First-principles data

YO in P63/mmc by PBEsol -> ρ0λ along c 6.879 10⁻¹⁶ Ω m²
MgAl5 in P-6m2 by r²SCAN -> ρ0λ along c 8.344 10⁻¹⁶ Ω m²
LiMg in P-6m2 by r²SCAN -> ρ0λ along c 12.86 10⁻¹⁶ Ω m²
AuCu5 in P-62m by r²SCAN -> ρ0λ along c 8.219 10⁻¹⁶ Ω m²
Mg2NbAg3 in P4/mmm by PBEsol -> ρ0λ along c 18.20 10⁻¹⁶ Ω m²
SrZn3Ag2 in P6/mmm, on the lattice of SrAu3Ag2 by PBEsol -> ρ0λ along c 10.35 10⁻¹⁶ Ω m²
MgYAu2Zn2 in P-3m1 by r²SCAN -> ρ0λ along c 12.42 10⁻¹⁶ Ω m²
Zr4GaSi in I422 by r²SCAN -> ρ0λ along c 10.34 10⁻¹⁶ Ω m²
Zr2Mo3Al in R-3m by PBEsol -> ρ0λ along c 16.90 10⁻¹⁶ Ω m², Poisson's ratio νH in the Hill approximation 0.335, aggregate compressional wave velocity VP 5.798 km/s, aggregate shear-wave velocity VS 2.888 km/s, Debye temperature derived from elastic moduli 371.6 K
La2Ni3Ge in P-6m2 by r²SCAN -> ρ0λ along c 35.36 10⁻¹⁶ Ω m²
TaTiSb in P4/nmm by PBEsol -> ρ0λ along c 26.58 10⁻¹⁶ Ω m²
SrRu2As2 in I4/mmm by r²SCAN -> ρ0λ along c 23.59 10⁻¹⁶ Ω m²
Pt3Ag2 in P-3m1 by PBEsol -> ρ0λ along c 11.56 10⁻¹⁶ Ω m²
hcp Zn in P63/mmc by r²SCAN -> ρ0λ along c 7.370 10⁻¹⁶ Ω m²
BaAuGe in P63/mmc by r²SCAN -> ρ0λ along c 60.03 10⁻¹⁶ Ω m²
MgAu3In2 in P-3m1, fixed MgRh3In2 cell by r²SCAN -> ρ0λ along c 9.674 10⁻¹⁶ Ω m²
SrHfPd2Al in I-4m2 by r²SCAN -> ρ0λ along c 18.33 10⁻¹⁶ Ω m²
SrAu2Si2 in I4/mmm, fixed SrCu2Si2 cell by PBEsol -> ρ0λ along c 11.59 10⁻¹⁶ Ω m²
Ti2Zn in P63/mmc by r²SCAN (remark: doubtful: a missing or small moment may come from starting with too little spin, or none) -> ρ0λ along c 6.407 10⁻¹⁶ Ω m²
YTiB4 in P6/mmm by r²SCAN -> ρ0λ along c 14.57 10⁻¹⁶ Ω m²
TiBC in P63/mmc by r2SCAN+D3(BJ)-ATM -> ρ0λ along c 5.812 10⁻¹⁶ Ω m²
TaZnNi in P63/mmc by r²SCAN -> ρ0λ along c 7.735 10⁻¹⁶ Ω m²
BaLaAl2Ge2 in P-3m1 by r²SCAN -> ρ0λ along c 43.50 10⁻¹⁶ Ω m²
Sr4ZnAu in P4/mmm by PBEsol (remark: doubtful) -> ρ0λ along c 14.62 10⁻¹⁶ Ω m²
TaAl2 in P4/nmm by PBEsol -> ρ0λ along c 13.43 10⁻¹⁶ Ω m²
hcp In by vdW-DF-C09 -> ρ0λ along c 6.673 10⁻¹⁶ Ω m², ΔE relative to I4/mmm 9.87 meV/atom
Mg2Zr3Cu in P4/mmm by PBEsol -> ρ0λ along c 32.40 10⁻¹⁶ Ω m²
SrPtAl2 in R3m by r²SCAN (remark: doubtful) -> ρ0λ along c 16.53 10⁻¹⁶ Ω m²
Sr2Ir3Ge in R-3m by r²SCAN -> ρ0λ along c 16.10 10⁻¹⁶ Ω m²
NbWGe2Si2 in P4mm by r²SCAN -> ρ0λ along c 68.48 10⁻¹⁶ Ω m²
BaLa in P-6m2, fixed BaSr cell by r²SCAN -> ρ0λ along c 16.39 10⁻¹⁶ Ω m²
Ta2WRu2 in I4mm by r²SCAN -> ρ0λ along c 8.878 10⁻¹⁶ Ω m²